According to HSE06 hybrid DFT, a pair made of a Lu-on-Hf substitution and a S-on-O substitution in monoclinic HfO2 (charge 0, spin 1/2, on the O site with 3 Hf at a mean 2.08 Å, about C1 symmetry) (remark: this charge is never the stable one) has a net spin magnetization summed over all Hf sites of 0.00 electrons, a net spin magnetization summed over all Lu sites of 0.02 electrons, a net spin magnetization summed over all O sites of 0.42 electrons and a net spin magnetization summed over all S sites of 0.56 electrons.